Task: estimate the DFT-HSE06 result for diffusion of the O self-interstitial along the Σ13 (510)[001] symmetric tilt grain boundary in rock-salt MgO (charge state 0) (remark: the same calculation in r2SCAN missed its lab check; not relaxed in its magnetic state).
Answer: segregation energy relative to the same defect in bulk MgO (negative = favourable) -2.13 eV